| formula | space group | case | method | mean distance from Hf to its 7 nearest neighbours [Å] | mean distance from Zr to its 7 nearest neighbours [Å] |
|---|---|---|---|---|---|
| ordered Hf₀.₅Zr₀.₅O₂ | Pm | (3+3) SL | HSE06 | 2.156 | 2.166 |